{"formula": "Mg diffusion in fcc Al (bulk)", "xc": "RPBE", "remark": "the same calculation in r2SCAN missed its lab check", "Em of the Mg–vacancy complex on Al sites [eV]": 0.55}